Q: What does DFT (PBEsol) give for In2GaAlO6 (Cm)?
A: The hole conductivity effective mass (directional harmonic mean) is 2.598 m₀.

Q: What does DFT (PBE) give for 2H-LiNbS2 (P63/mmc)?
A: The wavenumber of the lowest-lying optical phonon at the Brillouin zone centre (negative if imaginary) is 56.59 cm-1.